## Mg3CdAg2 (space group P4/mmm)
DFT (PBEsol) results
lowest optical phonon at the zone centre (negative if imaginary): 69.15 cm⁻¹
reflectance at 589 nm: 86.53 %
refractive index at 589 nm: 1.123
extinction coefficient at 589 nm: 5.369
refractive index at 193 nm: 0.458
extinction coefficient at 193 nm: 1.376

## Hf3ZrRu4 (space group C2/m)
r2SCAN+D3(BJ)-ATM+SOC results
density of states within about 0.4 eV of the Fermi level: 0.247 states/eV per atom

## FeSeO4 (space group Cmcm)
DFT (PBEsol) results
remark: not the ground state
density of states within about 0.4 eV of the Fermi level: 0.431 states/eV per atom
spin polarisation near the Fermi level: -78.23 %
largest spin moment on one atom: 1.637 μB

## Ru4CuAl5 (space group P4/mmm)
DFT (PBEsol) results
volume: 13.2 Å³/atom

## Ta3O8 (space group Pmma)
HSEsol results
theoretical band gap: 0.00 eV

## InAl3PAs3 (space group Pmm2)
MACE-MPA-0 (machine-learned potential) results
bulk modulus: 76 GPa

## Gd2CoAl4Si2 (space group I4/mmm)
PET-OMat-S (machine-learned potential) results
formation energy: -0.63 eV/atom

## Mn2NiSi (space group I4/mmm)
DFT-LDA results
volume: 10.5 Å³/atom

## SrAg2Al3 (space group P6/mmm)
PBEsol+D3(BJ) results
density of states within about 0.2 eV of the Fermi level: 0.263 states/eV per atom

## Mg2RhAl3 (space group R-3m), at 20 GPa
HSE03 results
volume: 14.4 Å³/atom

## Mg2AlSi2 (space group Immm), uniaxial [010] strain of -0.8%
HSE06 hybrid DFT results
theoretical band gap: 0.00 eV

## Pb2Cd2SnS5 (space group I4mm), +1% biaxial strain parallel to (110)
HSE06 hybrid DFT results
theoretical smallest direct gap: 1.081 eV
energy relative to the unstrained cell: 1.074 meV/atom
mean in-plane stress, positive in tension: 0.852 GPa